{"compound": "bare Ru(0001) surface", "system": "reaction AlMe2(OiPr) → AlMe(OiPr)* + Me* (AlMe2(OiPr) = isopropoxodimethylaluminium) at a full inhibitor layer of (dimethylamino)trimethylsilane (bound by SiMe3(NMe2) → SiC5H14N* + ½ H2; 1.9 per nm²), 1.57 nm² periodic slab, gas held at 10 Pa", "method": "transition-state theory on r2SCAN+rVV10", "remark": "not checked against measurements; from a constrained structure, not a true saddle; the inhibitors move aside, over an unknown barrier; the top may be a constrained point on the way into the layer; with estimated vibrations", "Arrhenius parameter Ea for the rate constant from the adsorbed state at 250 °C [eV]": 1.20, "lg(A/s⁻¹) for the forward reaction of the adsorbed reactant, T = 250 °C": 13.1, "log10 of the first-order rate constant for reaction of the adsorbed species, in s⁻¹, at 250 °C": 1.5, "log kb (base 10, backward reaction, s⁻¹) at 250 °C": -2.0, "log10 of forward reaction events per site per second at 250 °C, disregarding the reverse reaction": -3.2}
{"compound": "splitting of surface-bound MoO(NH₃)(OH) into surface-bound MoO(NH₂)(OH) and one hydrogen adatom on the (001) face of beta-Mo₂N terminated by molybdenum and nitrogen", "method": "harmonic transition-state theory on RPBE//rev-vdW-DF2", "remark": "the barrier may be too low, as DFT didn't follow the whole path", "log10 k_fwd (s⁻¹) at 200 °C": 1.8, "log10 k_fwd (s⁻¹) at 300 °C": 3.6, "log10 k_fwd (s⁻¹) at 400 °C": 4.9, "common logarithm of the rate constant of the back reaction in s⁻¹ per site, at 300 °C and unit coverages": 3.0}
{"compound": "reaction Mo((CH3)3CN)2Cl2(g) + CH3CH(CH3)OH(g) → Mo(s) + 2 CH3C(CH2)CH3(g) + CH3C(CH3)O(g) + H2(g) + N2(g) + 2 HCl(g)", "method": "RPBE//rev-vdW-DF2", "remark": "this method missed its lab check, putting depositions too far uphill", "reaction energy (electronic) [eV]": 2.71, "ΔG at 200 °C with each gas at 1 bar [eV]": -1.49, "ΔG at 300 °C with each gas at 1 bar [eV]": -2.23, "ΔG at 400 °C with each gas at 1 bar [eV]": -2.97}
{"compound": "elemental silicon", "space_group": "P6₃/mmc", "system": "S_Si at the (0001) I3 (T2) stacking fault, 0 charge state, referenced to the corresponding site in the bulk", "method": "HSE06 on r2SCAN geometries (VASP)", "remark": "not checked against measurements", "relative energy of the site with local hexagonal stacking at a distance of 1.2 Å from the middle of the fault [eV]": 0.118, "E_site at d = 2.0 Å from the fault center (cubic layer) [eV]": -0.008}
{"compound": "O-covered Rh(100) at a coverage of 20.9 O atoms/nm², starting from the clean surface", "system": "A = 1.15 nm² per surface cell", "method": "r2SCAN+rVV10", "remark": "a rebuilt layer, which a real surface needn't reach; its electronic state is in doubt; r2SCAN+rVV10's magnetism here may be an artefact; this coverage is unstable against its neighbours, or a lower structure was missed; this method missed its lab check on level shifts", "work function Φ [eV]": 6.82, "ΔWF vs. unmodified surface [eV]": 1.62}
{"compound": "Ti(N(CH3)2) adsorbed on Si/Ti-terminated C54-TiSi2(131) (axes a < b < c)", "method": "rev-vdW-DF2", "shortest Ti–Si bond length between adsorbate and surface [Å]": 2.31, "shortest titanium-titanium bond from adsorbate to surface [Å]": 2.94, "shortest C–Ti bond length between adsorbate and surface [Å]": 2.57, "shortest H–Ti bond length between adsorbate and surface [Å]": 2.15, "shortest N–Ti bond length between adsorbate and surface [Å]": 2.16, "intramolecular Ti–N bond length of the adsorbed species [Å]": 2.09}
{"compound": "Ge3 Y1", "space_group": "Cmcm", "system": "crystal structure from r2SCAN, cell edges c, a, b in order of increasing length", "method": "r2SCAN+SOC", "a-axis ρ₀λ figure of merit in the constant-mean-free-path approximation [×10⁻¹⁶ Ω m²]": 12.8, "product of bulk resistivity and electron mean free path for current along b, with constant mean free path [×10⁻¹⁶ Ω m²]": 41.8, "(ρ₀λ)_c, constant mean free path [×10⁻¹⁶ Ω m²]": 12.2, "constant-mean-free-path ρλ (harmonic mean over the three principal axes) [×10⁻¹⁶ Ω m²]": 16.3}
{"compound": "gas-phase oxidative addition Rh(C2H4)Cp + SiH2Cl2 → Rh(SiH2Cl)(C2H4)CpCl", "method": "PW6B95-D3(BJ)//ωB97X-D3(BJ)", "remark": "the same calculation in ωB97M-V missed its lab check on transition metals' reaction enthalpies", "enthalpy change of the reaction at 298 K [kJ mol⁻¹]": -125.9}
{"compound": "lone Ni ad-atom directly on TiN(100), with no layer in between", "method": "rev-vdW-DF2", "remark": "the same calculation in r2SCAN+rVV10 missed its lab check on metal adatoms; the program warned about an electronic state", "adatom adsorption energy, E_ads = E(slab+atom) − E(slab) − E(atom) [eV]": -2.980}
{"compound": "Si(001)-(2×1):H surface, apart from the reacting sites", "system": "reaction Si2H6(g) → Si2H5* + H* (dissociative adsorption; Si2H5 goes to the Ge atom and H to the Si atom) at the two atoms of one dimer (bare Si and bare Ge), lateral cell area of 2.36 nm²", "method": "transition-state theory on ωB97M-V//r2SCAN+rVV10", "remark": "r2SCAN+rVV10 missed its lab check on barriers", "log10 of the rate coefficient in s⁻¹ for crossing the barrier out of the adsorbed state at 800 °C": 10.5, "log10 of the rate coefficient in s⁻¹ for crossing the barrier out of the adsorbed state at 1000 °C": 10.8}
{"compound": "4H-carborundum", "space_group": "P6₃mc", "system": "pair made of a B substitutional on C and a H interstitial, 4H polytype, charge -1, spin 1/2, on the quasi-cubic site of C, about Cs symmetry, nucleus: Si with 1 H at 1.70 Å, 3 C at 1.87 to 1.89 Å and 1 B at 1.99 Å, 1.7 Å from the atom with the most spin", "method": "DFT-HSE06", "remark": "this charge is never the stable one; rough, as it's sensitive to the k-mesh; the isotropic part lacks core polarization", "isotropic HFCC of ²⁹Si [MHz]": -129, "²⁹Si dipolar hyperfine coupling T (A∥ = a_iso + 2T) [MHz]": -4.10}
{"compound": "RuCp2 adsorbed on Al-terminated RuAl(100) precovered with 22.3 Ru per nm²", "system": "lateral cell area: 1.61 nm²", "method": "rev-vdW-DF2", "remark": "it may split as it lands; the search may have missed a lower arrangement of the layer", "shortest ruthenium-ruthenium bond from adsorbate to surface [Å]": 2.30, "shortest C–Ru bond length between adsorbate and surface [Å]": 2.10, "longest C-C bond length in the adsorbate [Å]": 1.51, "longest Ru-C bond length in the adsorbate [Å]": 2.37}